Simulation summary

thermal ALD of NiSi2 on Si-terminated NiSi2(111) from Ni(iPr-dad)2, then SiCl4, then H2, doses: 10 Pa for 2 s then 100 Pa for 10 s then 100 Pa for 10 s, with 5 s purges, iPr-dad: 1,4-diisopropyl-1,4-diazabutadiene | a mean-field microkinetic model on optB88-vdW//rev-vdW-DF2 (worse than guessing on published processes) (remark: this model missed its lab check; growth from the precursor alone may be false; the model has no sink for the precursor's carbon, so any that stays limits growth; no growth of NiSi2, with solid Si3N4 favoured; that may be false, as this functional puts deposition too far uphill; not yet steady) | net per-cycle Ni growth at 200 °C 0.0054 atoms/nm² | net per-cycle Si growth at 200 °C 0.00 atoms/nm²
Ni(acac)2/purge/SiH3CH3/purge thermal ALD cycle for NiSi on NiSi(111) (Ni/Si termination), doses: 10 Pa for 2 s then 100 Pa for 10 s, with 5 s purges, acac: acetylacetonate | a mean-field microkinetic model on RPBE//rev-vdW-DF2 (worse than guessing on published processes) (remark: this model missed its lab check; growth from the precursor alone may be false; the model has no sink for the precursor's carbon, so any that stays limits growth; saturation is unsure, as dense layers rebuild the surface; no growth of NiSi; that may be false, as this functional puts deposition too far uphill; not yet steady) | net per-cycle Ni growth at 300 °C 0.013 atoms/nm² | net per-cycle Si growth at 300 °C 0.015 atoms/nm² | net per-cycle Ni growth at 400 °C 0.00 atoms/nm² | net per-cycle Si growth at 400 °C 0.052 atoms/nm²
thermal ALD of Ni2Si on Ni-terminated δ-Ni2Si(100) (axes b < a < c) from Ni(iPr-dad)2, then SiH2I2, doses: 10 Pa for 2 s then 100 Pa for 10 s, with 5 s purges, iPr-dad: 1,4-diisopropyl-1,4-diazabutadiene | a mean-field microkinetic model on optB88-vdW//rev-vdW-DF2 (worse than guessing on published processes) (remark: this model missed its lab check; growth from the precursor alone may be false; the model has no sink for the precursor's carbon, so any that stays limits growth; some by-products' volatility is assumed; saturation is unsure, as dense layers rebuild the surface; unlimited, CVD-like growth from an endless supply of gas, off the film's composition, with solid C favoured) | net per-cycle Ni growth at 400 °C 250 atoms/nm² | net per-cycle Si growth at 400 °C 510 atoms/nm²